DFT results

Lu2Te4O11 [C2/c, no. 15]; DFT (r2SCAN); stiffness coefficient c46: -15.5 GPa